{"formula": "Ru2Pt3", "sg": "R-3m", "case": "Ag substituting for Pt (next to 12 Pt), 1 in 21", "xc": "DFT-r2SCAN", "density of states within about 0.4 eV of the Fermi level [states/eV per atom]": 0.990}
{"formula": "AgCu2I4", "sg": "P-42m, No. 111", "case": "neutral I self-interstitial, periodic cell with 28 atoms", "xc": "vdW-DF", "density of states within about 0.4 eV of the Fermi level [states/eV per atom]": 0.742}
{"formula": "Cs2RuCl2Br4", "sg": "I4/mmm", "xc": "DFT (LDA)", "density of states within about 0.4 eV of the Fermi level [states/eV per atom]": 0.514, "spin polarisation near the Fermi level [%]": -68.68, "largest spin moment on one atom [μB]": 1.380}
{"formula": "Sc4C2Bi", "sg": "R-3m, No. 166", "case": "substitutional W on the Sc site (site 2 of 2), 25% W doping", "xc": "TM", "density of states within about 0.4 eV of the Fermi level [states/eV per atom]": 0.599}
{"formula": "La2Pd4InGe3", "sg": "P-4m2, No. 115", "case": "neutral Ge vacancy (4-fold site), periodic cell with 30 atoms", "xc": "DFT-HSE06", "density of states within about 0.4 eV of the Fermi level [states/eV per atom]": 0.526}
{"formula": "Hf5Ge3", "sg": "P63/mcm, No. 193", "xc": "DFT-PBEsol", "density of states within about 0.4 eV of the Fermi level [states/eV per atom]": 0.495}
{"formula": "ordered Al0.5Ga0.5", "sg": "Amm2, No. 38", "case": "substitutional Mg on the Al site (next to 8 Al and 2 Ga), sublattice concentration 1/15", "xc": "DFT-r2SCAN", "density of states within about 0.4 eV of the Fermi level [states/eV per atom]": 0.357}
{"formula": "CaGa2Sn", "sg": "Pnma", "case": "Bi substituting for Sn, 1 in 8", "xc": "DFT-PBEsol", "remark": "doubtful", "density of states within about 0.4 eV of the Fermi level [states/eV per atom]": 0.303}
{"formula": "Rb3As2", "sg": "C2/c", "case": "Ba substituting for Rb (10-fold site), 1 in 18", "xc": "r2SCAN+SOC", "density of states within about 0.4 eV of the Fermi level [states/eV per atom]": 0.779}
{"formula": "CuIn4", "sg": "C2/m, No. 12", "xc": "r2SCAN+rVV10", "density of states within about 0.4 eV of the Fermi level [states/eV per atom]": 0.370}
{"formula": "HfCr3", "sg": "C2/m, No. 12", "case": "substitutional Sc on the Hf site (16-fold site), sublattice concentration 1/9", "xc": "r2SCAN+SOC", "density of states within about 0.4 eV of the Fermi level [states/eV per atom]": 0.752}
{"formula": "Li2CaZrAs4", "sg": "P4mm, No. 99", "case": "neutral Zr vacancy, periodic cell with 32 atoms", "xc": "DFT (LDA)", "density of states within about 0.4 eV of the Fermi level [states/eV per atom]": 0.446}
{"formula": "Sr2Cu3O5", "sg": "Cmmm, No. 65", "xc": "HISS", "density of states within about 0.4 eV of the Fermi level [states/eV per atom]": 0.205}
{"formula": "LaCu4Ga6", "sg": "P-6m2, No. 187", "case": "neutral La on the Cu site (8-fold site), periodic cell with 33 atoms", "xc": "DFT-r2SCAN", "density of states within about 0.4 eV of the Fermi level [states/eV per atom]": 0.307}
{"formula": "PdAl3", "sg": "P21/m, No. 11", "case": "substitutional Cd on the Al site (3-fold site), 5.56% Cd doping", "xc": "rMS-RPBEl", "density of states within about 0.4 eV of the Fermi level [states/eV per atom]": 0.265}
{"formula": "1T-zirconium ditelluride", "xc": "r2SCAN+SOC", "remark": "doubtful", "density of states within about 0.4 eV of the Fermi level [states/eV per atom]": 0.258}
{"formula": "TiMo3STe7", "sg": "Pm", "xc": "DFT-HSE06", "density of states within about 0.4 eV of the Fermi level [states/eV per atom]": 0.312}
{"formula": "Ti2CoCu2", "sg": "I4/mmm, No. 139", "xc": "WC", "density of states within about 0.4 eV of the Fermi level [states/eV per atom]": 1.011}
{"formula": "BaMgZn2Al2", "sg": "P-3m1, No. 164", "xc": "DFT-HSE06", "density of states within about 0.4 eV of the Fermi level [states/eV per atom]": 0.400}
{"formula": "RhNiP", "sg": "P4/nmm, No. 129", "case": "substitutional Au on the Ni site, sublattice concentration 1/8", "xc": "DFT-PBEsol", "density of states within about 0.4 eV of the Fermi level [states/eV per atom]": 0.251}
{"formula": "B2 NiMn", "sg": "Pm-3m, No. 221", "case": "substitutional W on the Mn site, 3.7% W doping", "xc": "DFT-r2SCAN", "density of states within about 0.4 eV of the Fermi level [states/eV per atom]": 0.551, "spin polarisation near the Fermi level [%]": -41.25, "net spin moment of the cell [μB]": 124.9, "largest spin moment on one atom [μB]": 3.870}
{"formula": "MgZr9In2", "sg": "P4/mmm, No. 123", "case": "substitutional Ca on the Mg site, sublattice concentration 1/4", "xc": "DFT-HSE06", "density of states within about 0.4 eV of the Fermi level [states/eV per atom]": 0.756}
{"formula": "SrCaLaFe3O9", "sg": "P3m1, No. 156", "xc": "DFT-r2SCAN", "density of states within about 0.4 eV of the Fermi level [states/eV per atom]": 0.228, "spin polarisation near the Fermi level [%]": -14.82, "largest spin moment on one atom [μB]": 3.435}
{"formula": "Hf4SSe4Te3", "sg": "P1", "xc": "r2SCAN+D3(BJ)", "density of states within about 0.4 eV of the Fermi level [states/eV per atom]": 0.172}
{"formula": "Fe2S3N", "sg": "Pm, No. 6", "xc": "DFT-PBEsol", "density of states within about 0.4 eV of the Fermi level [states/eV per atom]": 0.516, "spin polarisation near the Fermi level [%]": -28.10, "shear modulus (Hill average) [GPa]": 132.7, "Young's modulus (Hill average) [GPa]": 323.7, "highest zone-centre vibration of the computed cell [cm⁻¹]": 529.7, "largest spin moment on one atom [μB]": 0.748}
{"formula": "FePtNi2", "sg": "P4/mmm, No. 123", "case": "neutral Fe vacancy, periodic cell with 32 atoms", "xc": "DFT-PBEsol", "density of states within about 0.4 eV of the Fermi level [states/eV per atom]": 0.882, "spin polarisation near the Fermi level [%]": -43.16, "net spin moment of the cell [μB]": 34.96, "largest spin moment on one atom [μB]": 3.065}
{"formula": "ZrMo3C2N2", "sg": "C2/m, No. 12", "xc": "DFT-HSE06", "density of states within about 0.4 eV of the Fermi level [states/eV per atom]": 0.177}
{"formula": "Pd2CoNi3Sn8", "sg": "P1", "xc": "DFT-r2SCAN", "density of states within about 0.4 eV of the Fermi level [states/eV per atom]": 0.448, "energy of mixing from PdNi2Sn4 and PdCo2Sn4 in the C2/m structure [meV/atom]": 0.197}
{"formula": "Mg6RhAg2", "sg": "P-3m1", "case": "neutral Rh-on-Ag antisite, 36-atom cell", "xc": "r2SCAN+D3(BJ)", "density of states within about 0.4 eV of the Fermi level [states/eV per atom]": 0.357}
{"formula": "Ba3Pd2Ag7", "sg": "C2/m", "xc": "DFT-PBEsol", "density of states within about 0.4 eV of the Fermi level [states/eV per atom]": 0.455}
{"formula": "PdZn7", "sg": "Fm-3m", "case": "neutral Pd-on-Zn antisite (next to 2 Pd and 10 Zn), 32-atom cell", "xc": "HSEsol", "density of states within about 0.4 eV of the Fermi level [states/eV per atom]": 0.193}
{"formula": "CaNi4Sb2", "sg": "P42/mnm, No. 136", "xc": "optB88-vdW", "density of states within about 0.4 eV of the Fermi level [states/eV per atom]": 0.891}